Computed values

crystal & symmetry & system & method & remark & result \\
\hline
HfZrTi2N4 & P-1, No. 2 & substitutional Mo on the Ti site, substitution level 1/8 & LDA & - & density of states within about 0.4 eV of the Fermi level 0.382 states/eV per atom \\
aluminium nitride & - & (110) film, around 11 angstroms thick, outermost aluminum swapped out for boron & HSE06 & - & calculated band gap 2.48 eV \\
KLiAgI3 & Pmm2, No. 25 & neutral missing Li atom, cell size N_atoms = 24 & PBEsol & doubtful: the moment doesn't fit the electron count, so bands are partly filled on this k-mesh & net spin moment of the cell 0.762 μB; largest spin moment on one atom 0.066 μB \\
CaMg2Bi2(11-20) surface & P-3m1, No. 164 & film thickness 7.2 Å & HSE06 & - & electron affinity 3.67 eV \\